DFT results

Formula; Space group; Case; Functional; Electron affinity [eV]
Au1 C2 Cs1; P4/mmm; (110) surface, 6.7 Å thick; r2SCAN+rVV10+SOC; 2.40
As2 O6 Ra1; P-31m; (11-20) surface, 9.9 Å thick; rMS-RPBEl; 3.05
In4 P1 Sb3; R3m; (11-20) surface, 9.0 Å thick; GGA-PBEsol; 3.89
Al2 Mg2 S2 Se3; P-3m1; free-standing 2D crystal, 2 monolayers; HISS; 2.80
Bi1 Cu1 S2; R-3m; (11-20) surface, 6.3 Å thick; GGA-PBEsol; 4.58
antiperovskite Sr₃GeO; Pnma; (100) surface, 3.5 Å thick; GGA-PBEsol; 2.54
Bi1 In1 S1; C2/m; free-standing 2D crystal, 5 monolayers; rVV10; 4.51
Ag2 Hg1 Se3 Si1 Te1; Cm; (010) surface, 8.3 Å thick; vdW-DF2; 4.54
SrNiO3; P63mc; (10-10) surface, 9.3 Å film; r2SCAN+rVV10; 2.84
O3 Sn1 Ti1; P2₁/m; (010) surface, 5.6 Å thick; GGA-PBEsol; 3.07
La2 Ni1 Pd1 Sb2; P-6m2; (11-20) surface, 9.0 Å thick; HSE; 3.45
Hg2 S2 Te3 Zn3; Imm2; (010) surface, 6.4 Å thick; r²SCAN; 4.16